Computed values

With evGW0, we obtain for MgCdGe2P4 (I-4) a calculated band gap of 2.32 eV.
Calculations on MgSiAsP (I212121) with r2SCAN's bands fitted to HSE06's (with spin-orbit coupling) yield an input bandgap (HSE06+SOC) of 1.87 eV.
With Boltzmann equation in r2SCAN, with Ge's mass set to 118.7, we obtain for Ga2Ge2S5 (Pna2_1) (temperature: 300, mass of: Ge, mass: 118.7) a κl,avg (300 K, BTE, r2SCAN, mass of one element modified) of 2.69 W/m-K, a largest principal value of the r2SCAN BTE lattice thermal conductivity tensor at 300 K with the mass of one element artificially altered of 3.12 W/m-K, a lattice thermal conductivity along the least conductive direction at 300 K (BTE, r2SCAN, one element's atomic mass modified) of 2.16 W/m-K, a ratio of maximum to minimum directional lattice thermal conductivity at 300 K from the Boltzmann transport equation with r2SCAN and an altered atomic mass for one element of 1.45, a mean phonon thermal conductivity of the isotopically pure crystal at 300 K from the Boltzmann transport equation in r2SCAN, with the mass of one element altered of 2.74 W/m-K and a mean phonon Γ/ω at 300 K (r2SCAN BTE, atomic mass of one species altered) of 1.24 %.
With r2SCAN+U, we obtain for Y2Cr2O7 (I4_1/a) a shear modulus of elasticity of 99 GPa and a modulus of elasticity in tension of 257 GPa.